At the r2SCAN+rVV10 level, hexagonal MgSnSe₂ in P6₃mc (+1.6% uniaxial strain along [1-100]) shows a mean strain normal to the load axis of -0.575 %.

According to DFT (r2SCAN), tetragonal SnAgNaMgS₄ in I4̄ (+0.8% uniaxial strain along [001]) has a mean strain normal to the load axis of -0.331 %.

At the DFT (LDA) level, tetragonal vanadium(II) oxide in P4/nmm (+2.25% shear strain between [100] and [001]) shows a lowest Γ-point phonon frequency excluding acoustic modes (imaginary reported as negative) of 146.8 cm-1.

According to DFT (r2SCAN), tetragonal Be₄CsP₂As in P4/mmm has a ΔE_f of -0.41 eV/atom.

At the hybrid DFT (HSE06) level, hexagonal ordered Sn₀.₅Ge₀.₅ in P6₃mc (-0.5% uniaxial strain along [0001]) shows a calculated band gap E_g of 0.00 eV.

According to SCAN+rVV10, Mn4Al3Si in P4/mmm has a density of electronic states g(E) within roughly 0.2 eV on either side of the Fermi level of 0.751 states/eV per atom, a spin polarization ratio near the Fermi energy of -55.94 % and a largest local magnetic moment (spin contribution) of 2.654 μB.

At the HSE03 level, tetragonal Fe₂SrS₄ in I4/m shows a mean atomic volume of 23.8 Å³ per atom.

According to DFT (r2SCAN), HfAuGa in F-43m has a m_e* of 0.42 m_e.

According to hybrid DFT (HSE06), tetragonal CaCu₂GeTe₄ in I4̄2m (-1.6% biaxial strain in the (100) plane) has a calculated minimum vertical band gap of 1.671 eV, a strain energy of 1.788 meV atom⁻¹ and a mean biaxial stress (tension positive) of -0.584 GPa.

At the hybrid DFT (HSE06) level, CdZn4S3Te2 in R3m (+1.5% biaxial strain in the (11-20) plane) shows a lowest Γ-point phonon frequency excluding acoustic modes (imaginary reported as negative) of 30.36 cm-1.

At the PET-OMAD-S (machine-learned potential) level, hexagonal SrHOBr in P6₃mc shows a lowest Γ-point phonon frequency excluding acoustic modes (imaginary reported as negative) of 32.62 cm-1.

According to HISS, tetragonal ordered Mg₀.₅Zn₀.₅SiSb₂ in I4̄ has a calculated band gap E_g of 1.37 eV.

At the hybrid DFT (HSE06) level, Os3As2 in P-3m1 (+4.5% shear strain between [0001] and [11-20]) shows a lowest Γ-point phonon frequency excluding acoustic modes (imaginary reported as negative) of 81.78 cm-1.

According to GAM, tetragonal Pd₄Ag₄Ge in I4/mmm has a mean atomic volume of 17.1 Å³ per atom.

According to MACE-MPA-0 (machine-learned potential), cubic IrTa₃ in Pm3̄n has a longitudinal wave velocity of the polycrystalline aggregate of 5.047 km s⁻¹, a v_t (polycrystal) of 2.324 km s⁻¹ and a Θ_D (elastic) of 303.2 K.

According to BEEF-vdW, FeNi7 in Fm-3m has a net magnetic moment μ of 0.89 μB/atom.

According to SOGGA, tetragonal ZnHf in P4/nmm has a mean atomic volume of 17.5 Å³ per atom.

At the EAM (force field) level, cubic Ni₃Mo in Pm3̄n (remark: without LO-TO splitting) shows an ω_max(Γ) of 349 cm-1.

At the DFT-PBEsol level, monoclinic Ni₂CoAu₃O₆ in C2/m (remark: not the ground state) shows a mean atomic volume of 11.0 Å³ per atom.

At the DFT (r2SCAN) level, rhombohedral Ca₂SbBr in R3̄m shows a crystallographic density D_x of 3.638 g/cm^3, an average nearest-neighbor distance ⟨d_NN⟩ of 3.130 angstrom, a length of lattice vector a of 4.568 angstrom, a c lattice constant of 21.36 angstrom and an average distance from the Ca site to its 6 nearest neighbors of 3.186 angstrom.

At the DFT (LDA) level, tetragonal CdBeO₂ in I4̄2d (at 4.5 GPa) shows a calculated minimum vertical band gap of 1.500 eV.

At the BEEF-vdW level, orthorhombic YCaSi₂ in Amm2 shows a ΔE_f of -0.63 eV/atom.

At the mTASK level, CuCd2As2O8 in P-1 shows a largest local magnetic moment (spin contribution) of 0.689 μB.

According to Stillinger-Weber (force field), rhombohedral Zn₃S₂Se in R3m (+3% biaxial strain in the (0001) plane) has a strain energy of 15.38 meV atom⁻¹ and a mean biaxial stress (tension positive) of 3.933 GPa.